Calculated properties

* orthorhombic TiRh5 [No. 65]: LAK (remark: doubtful: it includes the strain energy of another functional's geometry) enthalpy of formation -0.39 eV atom⁻¹
* rhombohedral Ca2Co3Zn [No. 166]: r²SCAN (remark: doubtful: it includes the strain energy of another functional's geometry) enthalpy of formation 0.06 eV atom⁻¹
* tetragonal Co2IrNi3Ga2 [No. 115]: LDA enthalpy of formation -0.21 eV atom⁻¹
* orthorhombic Mn2Fe3Pt2Co [No. 25]: HSE06 enthalpy of formation -0.43 eV atom⁻¹
* tetragonal NaMg2AlSe4 [No. 121]: SG4 enthalpy of formation -1.03 eV atom⁻¹
* rhombohedral CdMn3Se2Te2 [No. 160]: r²SCAN (remark: not the ground state) enthalpy of formation -0.69 eV atom⁻¹
* tetragonal Mg2La2Sb2P [No. 139]: LDA enthalpy of formation -0.89 eV atom⁻¹
* tetragonal Na3FeO4 [No. 139]: r²SCAN (remark: not the ground state) enthalpy of formation -1.41 eV atom⁻¹